{"compound": "trigonal GeO9Sr3Ti2", "space_group": "P-3m1", "method": "MACE-MPA-0 (machine-learned potential)", "Voigt–Reuss–Hill shear modulus [GPa]": 109.4, "polycrystalline Young's modulus (Hill) [GPa]": 269.8, "single-crystal elastic constant C11 [GPa]": 321.0, "single-crystal elastic constant C12 [GPa]": 97.50, "single-crystal elastic constant C13 [GPa]": 89.36, "single-crystal elastic constant C33 [GPa]": 322.5}
{"compound": "NaAlSe2", "space_group": "C2/c", "system": "+0.8% biaxial strain in the (001) plane", "method": "HSE", "maximum first-shell bond length around aluminum [Å]": 2.401}